DFT results

scalar-relativistic r2SCAN run on an isolated pair of neutral Be and Rh atoms, lowest electronic state found finished: E(HOMO) at a distance of 1.5 Å = -5.34 eV, E(HOMO) at a distance of 1.6 Å = -5.18 eV
rev-vdW-DF2 run on Nb5N6 (P6_3/mcm) finished: phonon cutoff frequency ν_max, excluding LO–TO splitting = 662 1/cm, zero-point energy = 0.073 eV per atom, lattice vibrational entropy at T = 298 K per mol of formula units = 180.4 J/(mol K)
HSE06 run on zinc-blende GeSi (F-43m), Er replacing Ge (remark: not converged with the cell's size; a charge may not be stable; not checked against measurements) finished: zero-phonon line energy E_ZPL for capture of an electron by the defect with charge 0 = 0.85 eV, Franck–Condon shift for electron capture at charge 0 = 0.27 eV, average phonon energy for electron capture in charge state 0 = 23 meV, lower bound on the Huang–Rhys factor S for electron capture in charge state 0 = 12.2, classical electron capture barrier for charge state 0 = 0.30 eV, emission maximum assuming radiative electron capture by a center of charge 0 = 0.57 eV
HSE06 run on HfZrO4 (Pc), W on Hf's site next to interstitial H, an ordered alloy, in its lowest form at each charge (remark: the supercell may bias an open shell's anisotropy; not checked against measurements) finished: algebraically smallest eigenvalue of P_ij, the elastic dipole tensor, in the 0 charge state (positive if the crystal expands) = -4.9 eV, intermediate principal elastic dipole component, charge 0 (sign convention: positive = expansive) = -2.7 eV, largest principal value of the elastic dipole tensor in charge state 0 (positive for lattice expansion) = -0.6 eV